Calculated properties

crystal; functional; remark; thermochemical onset at 0 K [eV]
gas-phase negative ion formation via e⁻ + CrO2Cl(NH2) → CrOCl(NH2) + O⁻; r2SCAN-D4//ωB97X-D3(BJ); "not checked against measurements; the double hybrid and the other functionals disagree"; 3.68
reaction Ru(CO)4(g) + e⁻ → Ru(CO)3⁻(g) + CO⁺(g) + e⁻; B2GP-PLYP-D3(BJ)//ωB97X-D3(BJ); not checked against measurements; 13.85
electron-induced dipolar dissociation of gaseous GeHI into H⁻ and GeI⁺; PBE0-D3(BJ)//ωB97X-D3(BJ); not checked against measurements; 9.30
gas-phase dissociative ionization e⁻ + B(iPr)Cl2 → BCl2⁺ + iPr + 2 e⁻; B2GP-PLYP-D3(BJ)//ωB97X-D3(BJ); not checked against measurements; 11.45
the gas-phase dissociative ionization e⁻ + In(AsH3) → In + AsH3⁺ + 2 e⁻; PBE0-D3(BJ)//ωB97X-D3(BJ); not checked against measurements; 9.80
gas-phase dissociative electron attachment e⁻ + IrMeCl2 → IrCl2⁻ + CH3; CCSD(T)//ωB97X-D3(BJ); not checked against measurements; -0.71
gas-phase dissociative electron attachment e⁻ + SnMeF → SnMe⁻ + F; PBE0-D3(BJ)//ωB97X-D3(BJ); not checked against measurements; 4.02
the gas-phase dissociative ionization e⁻ + Re(O)H → ReH + O⁺ + 2 e⁻; CCSD(T)//ωB97X-D3(BJ); "not checked against measurements; some of this molecule's thresholds have a large triples correction; includes a large, rough spin-orbit shift; a ground state's spin is unsure"; 19.84
O⁻ + C channel in DEA to gaseous CO; B2GP-PLYP-D3(BJ)//ωB97X-D3(BJ); not checked against measurements; 9.56
the gas-phase dissociative electron attachment e⁻ + AuMe(PMe3) → AuMe⁻ + PMe3; B2GP-PLYP-D3(BJ)//ωB97X-D3(BJ); not checked against measurements; 1.55
the gas-phase ion-pair formation e⁻ + Zr(NEtMe) → Zr⁻ + NEtMe⁺ (rearranged) + e⁻; PBE0-D3(BJ)//ωB97X-D3(BJ); "not checked against measurements; a ground state's spin is unsure; an atom's spin-orbit lowering may be too small"; 8.15
gas-phase negative ion formation via e⁻ + NbBr2 → NbBr + Br⁻; ωB97M-V//ωB97X-D3(BJ); not checked against measurements; 1.00